rhombohedral CaSnN₂ in R3̄m, p-type carriers / HSE06 + SOC / Seebeck coefficient at 300 K and a carrier concentration of 1e+18 cm⁻³: 673 μV/K / Seebeck coefficient at 300 K and a carrier concentration of 1e+19 cm⁻³: 475 μV/K / Seebeck coefficient at 300 K and a carrier concentration of 1e+20 cm⁻³: 280 μV/K / Seebeck coefficient at 300 K and a carrier concentration of 1e+21 cm⁻³: 116 μV/K
tetragonal Ba₃In₂O₅Te in P4/mmm / r²SCAN (remark: has imaginary modes; may be too low, without LO-TO splitting) / frequency of the highest phonon mode: 721 cm-1
orthorhombic BaLaAgSeS₂ in Cmcm, p-type carriers / r²SCAN + SOC / Seebeck coefficient at 300 K and a carrier concentration of 1e+18 cm⁻³: 503 μV/K / Seebeck coefficient at 300 K and a carrier concentration of 1e+19 cm⁻³: 311 μV/K / Seebeck coefficient at 300 K and a carrier concentration of 1e+20 cm⁻³: 157 μV/K / Seebeck coefficient at 300 K and a carrier concentration of 1e+21 cm⁻³: 61 μV/K
rhombohedral Sc(IO₃)₃ in R3̄, p-type carriers / HSE06 + SOC (remark: The holes are so heavy that they may hop rather than move in bands, which the calculation assumes) / maximum power factor per unit relaxation time (PF/τ) at 300 K: 14 ×10¹⁰ W/(m K² s) / maximum power factor per unit relaxation time (PF/τ) at 600 K: 19 ×10¹⁰ W/(m K² s) / maximum power factor per unit relaxation time (PF/τ) at 900 K: 20 ×10¹⁰ W/(m K² s)